At the r2SCAN+U+rVV10 level, CsPb2VBr8 in P-1 shows an electron effective mass at 3° from [01$\bar{1}$] of 20 mₑ and a conduction-band effective mass 2° off the bc-plane normal of 26 mₑ.

At the r2SCAN level, CuAg$_2$LiCl$_4$ in Pmn2$_1$, No. 31 shows an electron effective mass along c of 0.37 mₑ, a m$_e$*[010] of 0.39 mₑ and a conduction-band effective mass along a of 0.42 mₑ.

At the r2SCAN level, KPuO3Cl in P21/m shows a m$_e$*[010] of 10 mₑ.

According to r2SCAN+rVV10, C$_8$H$_4$Br$_6$ in C2/c, No. 15 has a m$_e$* (5° from [100]) of 1.5 mₑ, a m$_e$*[010] of 3.4 mₑ and an electron effective mass at 5° from c* of 20 mₑ.